Calculated properties

crystal, symmetry, theory, result
Co2TeSe, Pmmn, r²SCAN+rVV10, net spin moment 0.00 Bohr magnetons per atom
CoPd3Sn4, Pm, DFT (r2SCAN), bulk elastic modulus 102 GPa
tungsten cobalt boride (WCoB), P-62m, DFT (r2SCAN), modulus of elasticity in shear 183.4 GPa; Young's modulus of elasticity 465 GPa
Li2Ca(CO3)2, R-3, the RPA on the volume (on PBEsol's orbitals), RPA equilibrium volume 10.80 A^3/atom
vanadium carbide (V5C4), I4/m, DFT (r2SCAN), net spin moment 0.00 Bohr magnetons per atom
barium lutetium iron oxide (BaLuFe4O7), P1, r²SCAN+U, formation energy -2.22 eV/atom
TlSrF3, R-3m, DFT (r2SCAN), density ρ 5.87 g/cm^3; cohesive energy (E_coh) 4.58 eV/atom
radium hafnium oxide (RaHfO3), Pm-3m, hybrid DFT (HSE06), formation energy -3.36 eV/atom